{"formula": "SiMe3F adsorbed on bare anatase TiO2(101)", "case": "coverage 0.86 per nm², reacted: split into SiC3H9 (on O) and F (on Ti), 1 Si-F bond opened", "xc": "rev-vdW-DF2//r2SCAN+rVV10", "remark": "not checked against measurements; other products may be lower", "reactive adsorption energy relative to the gas-phase molecule (negative = exothermic) [eV]": -0.96}
{"formula": "dicobalt hexacarbonyl tert-butylacetylene adsorbed on bare bixbyite In2O3(111)", "case": "coverage 0.56 per nm², reacted: 2 of its C on 1 O, 1 of its Co on 1 O, 2 of its O on 1 In, rearranged, and in the adsorbate 2 Co-C bonds opened and 1 C-C, 1 Co-O and 1 Co-C bonds formed, and in the surface 3 In-O bonds opened", "xc": "RPBE-D3//r2SCAN+rVV10", "remark": "not checked against measurements; electrons probably enter the slab's conduction band, so it's sensitive to the cell and method; other products may be lower", "reactive adsorption energy relative to the gas-phase molecule (negative = exothermic) [eV]": -2.04}
{"formula": "MoCl5/m-HfO2(-111) (clean surface)", "case": "coverage 0.76 per nm², reacted: split into MoCl4 (on Hf and O) and Cl (on Hf), 1 Mo-Cl bond opened", "xc": "ωB97M-V//r2SCAN+rVV10", "remark": "not checked against measurements; other products may be lower", "reactive adsorption energy relative to the gas-phase molecule (negative = exothermic) [eV]": -5.19}
{"formula": "MeOH adsorbed on bare β-Si3N4(0001)", "case": "coverage 0.67 per nm², reacted: split into CH3O (on Si) and H (on N), 1 O-H bond opened", "xc": "HSE06-D3//r2SCAN+rVV10", "remark": "not checked against measurements; the surface is metastable, as it has a lower form", "reactive adsorption energy relative to the gas-phase molecule (negative = exothermic) [eV]": -3.96}
{"formula": "SiH2I2 at bare θ-TaN(0001) with Ta termination", "case": "coverage 1.12 per nm², reacted: split into SiH2 (on Ta) and 2 × I (on Ta), 2 I-Si bonds opened", "xc": "r2SCAN+rVV10", "remark": "this method missed its lab check; the surface is metastable, as it has a lower form", "reactive adsorption energy relative to the gas-phase molecule (negative = exothermic) [eV]": -7.34}
{"formula": "HF on AlN(0001) with the top Al atoms 75% NH2- and 25% NH3-covered", "case": "coverage 1.00 per nm², reacted: split into F (on Al) and H (on N), 1 F-H bond opened", "xc": "r2SCAN+rVV10", "remark": "not checked against measurements; the slab has an unscreened polarization field; other products may be lower", "reactive adsorption energy relative to the gas-phase molecule (negative = exothermic) [eV]": -1.66}
{"formula": "AlMe3 adsorbed on dried amorphous SiO2, with strained, exposed Si and 1.4 free OH per nm²", "case": "coverage 0.69 per nm², reacted: split into AlC2H6 (on O) and CH3 (on Si), 1 Al-C bond opened", "xc": "ωB97M-V//r2SCAN+rVV10", "remark": "the same calculation in r2SCAN+rVV10 missed its lab check; one small patch, and a learned potential made the glass; counts from the monomer, though the vapour can be largely dimers; the surface is metastable, as it has a lower form; other products may be lower", "reactive adsorption energy relative to the gas-phase molecule (negative = exothermic) [eV]": -3.87}
{"formula": "acetic acid adsorbed on bare α-Al2O3(0001)", "case": "coverage 0.73 per nm², reacted: split into C2H3O2 (on Al) and H (on O), 1 O-H bond opened", "xc": "rev-vdW-DF2//r2SCAN+rVV10", "remark": "other products may be lower", "reactive adsorption energy relative to the gas-phase molecule (negative = exothermic) [eV]": -2.24}